Simulation summary

amorphous SiO2 with 4.1×10¹⁴ OH/cm², tricarbonyl(trimethylenemethane)ruthenium adsorbed on a full inhibitor layer of (dimethylamino)dimethyl(3,3,3-trifluoropropyl)silane (bound by SiMe2(C2H4CF3)(NMe2) + H* → SiC5H10F3* + C2H7N; 2.1 per nm²), less one molecule per cell,, 1.45 nm² cell, gas at 10 Pa / transition-state theory on ωB97M-V//r2SCAN+rVV10 (remark: not checked against measurements; one patch of a glass that a learned potential made; the slab has a lower form; with estimated vibrations) / log10 of the fractional coverage of physisorbed or chemisorbed intact molecules in equilibrium with the gas at 250 °C, not counting reactions -7.3
amorphous HfO2 with 6.7×10¹⁴ OH/cm², HfI4 adsorbed on a full inhibitor layer of acetic acid (bound by AcOH + OH* → C2H3O2* + H2O; 6.7 per nm²), less one molecule per cell,, 1.19 nm² cell / r2SCAN+rVV10 (remark: not checked against measurements; includes a rearrangement of the surface; one patch of a glass that a learned potential made) / adsorption energy of the intact molecule, negative when bound -1.61 eV
TiN(111), with a full layer of O in the places of the next N, and H on one O in three, carrying the product of O-H* + CoCp(CO)2 → O-Co(CO)2* + CpH, reaction Co(CO)2* + H2 → CoH(CO)2* + H* (with that H on an atom that held the fragment), 0.93 nm² cell, gas at 10 Pa / transition-state theory on r2SCAN+rVV10 (remark: not checked against measurements; includes a rearrangement of the surface; the precursor's own reaction is doubtful; the product can fall back, so it assumes a further step that takes 1 s; with estimated vibrations) / log10(r_net / s⁻¹) per site at 150 °C, competing reactions neglected -16.3 / log10(r_net / s⁻¹) per site at 250 °C, competing reactions neglected -15.4 / log10(r_net / s⁻¹) per site at 350 °C, competing reactions neglected -14.7 / log10(r_net / s⁻¹) per site at 450 °C, competing reactions neglected -14.3
W(110), with half a layer of O in threefold hollows (2×1), reaction Hf(NMe2)4 → Hf(NMe2)3* + NMe2* (Hf(NMe2)4 = tetrakis(dimethylamido)hafnium) at a full inhibitor layer of (dimethylamino)trimethylsilane (bound by SiMe3(NMe2) → SiC3H9* + C2H6N*; 1.2 per nm²), 1.70 nm² cell / r2SCAN+rVV10 (remark: not checked against measurements) / ΔE_rxn (separated reactants → adsorbed products) -0.75 eV
wurtzite CoO(0001) with 5.7 bridging OH per nm² (a model of cobalt's native oxide), reaction O-H* + Mo(NtBu)2(NMe2)2 → O-Mo(NtBu)2(NMe2)* + HNMe2 (Mo(NtBu)2(NMe2)2 = bis(tert-butylimido)bis(dimethylamido)molybdenum), 1.40 nm² cell / r2SCAN+rVV10 / d_TS(H–N) of the bond formed in the reaction 1.47 Å / d_TS(Mo–O) of the bond formed in the reaction 2.11 Å / d_TS(O–H) of the bond cleaved in the reaction 1.08 Å / d_TS(Mo–N) of the bond cleaved in the reaction 2.15 Å / lower bound on the saddle-point imaginary frequency 160 cm-1 / ZPE(TS) − ZPE(separated reactants) 0.03 eV
clean (10-10) facet of Ru, reaction Hf(NMe2)4 → C8H23HfN4* + H* (by C-H scission; Hf(NMe2)4 = tetrakis(dimethylamido)hafnium) at a full inhibitor layer of aniline (bound by aniline → C6H6N* + ½ H2; 3.3 per nm²), less one molecule per cell,, 0.92 nm² cell, gas at 10 Pa / transition-state theory on optB88-vdW//r2SCAN+rVV10 (remark: not checked against measurements; its electronic state is in doubt; r2SCAN+rVV10's magnetism here may be an artefact; with estimated vibrations) / log10 of the rate constant of the reverse reaction in s⁻¹ at 250 °C 6.6 / log10 of the probability of reaction per gas-surface collision at 250 °C -5.1
clean (111) facet of Cu, tricarbonyl(trimethylenemethane)ruthenium adsorbed on a full inhibitor layer of butyl(dimethylamino)dimethylsilane (bound by SiMe2(nBu)(NMe2) → SiC8H20N* + ½ H2; 1.3 per nm²), 1.48 nm² cell / rev-vdW-DF2//r2SCAN+rVV10 (remark: not checked against measurements) / adsorption energy of the intact molecule, negative when bound -0.57 eV